Calculated properties

monoclinic silver cadmium bismuth oxide (Ag3Cd2BiO6) (space group C2/m); DFT-PBEsol; volume per atom 15.5 Å^3/atom
trigonal C6MoSi4W (space group P3m1), Bi-on-Si substitution (Bi_Si) (site 1 of 4), 1/16 substitution; hybrid DFT (HSE06); DOS within ~0.4 eV of EF 0.247 states/eV per atom
monoclinic Ba4H3N3Sr2 (space group C2/m); PET-OMAD-S (machine-learned potential); formation energy per atom -0.60 eV atom⁻¹
hexagonal tin telluride (SnTe) (space group P6_3/mmc); hybrid DFT (HSE06); theoretical energy gap 0.00 eV [experimental value: SnTe (Fm-3m): band gap 0.18 eV]
Sc4SiPS2 (space group I-4m2); r2SCAN+rVV10; DOS within ~0.2 eV of EF 0.231 states/eV per atom
tetragonal B4InPSb4 (space group I-4); DFT-PBEsol; theoretical widest band gap in the vicinity of the Fermi level 0.678 eV; theoretical energy of the lowest unoccupied state relative to the highest occupied state 0.678 eV
(110)-oriented tetragonal Mg-Sc-Fe compound MgSc2Fe surface (space group P4/mmm), 6.6-Å-thick slab; MS1 (remark: doubtful: it includes the strain energy of another functional's geometry); surface energy γ 1.62 J m-2
rhombohedral cesium magnesium arsenide (Cs4MgAs2) (space group R-3m); DFT (r2SCAN); Hill shear modulus 4.75 GPa; Hill-averaged Young's modulus 12.59 GPa; elastic stiffness constant C11 20.14 GPa; elastic stiffness constant C12 8.44 GPa; elastic stiffness constant C13 6.04 GPa; elastic stiffness constant C33 26.35 GPa
hexagonal Ag3AsCa3P2 (space group P-6); DFT (r2SCAN); formation energy per atom -0.88 eV atom⁻¹
monoclinic Hf2S5SeSn (space group Cm); HSE06+D3; reciprocal of the direction-averaged inverse hole effective mass 0.487 mₑ; Hf3S5Se–Sn3S5Se mixing energy (Cm endmembers as reference) 20.10 meV atom⁻¹
(001)-oriented orthorhombic Br2Cl2CuRb2 surface (space group Cmce), 10.7-Å-thick slab; DFT-PBEsol; ionization potential (IP) 5.84 eV
monoclinic lanthanum nickel ruthenium oxide (La2NiRuO6) (space group P2_1/c), (010)-oriented surface, 5.6-Å-thick slab; r2SCAN+rVV10; largest local magnetic moment (spin contribution) 1.563 μB